{"compound": "Cu3AgPd2", "space_group": "P4/mmm, No. 123", "method": "optB86b-vdW", "formation energy from the elements [eV atom⁻¹]": -0.07}
{"compound": "NiCu3Ag2", "space_group": "P-3m1", "method": "vdW-DF-cx", "atomic volume [Å³/atom]": 13.2}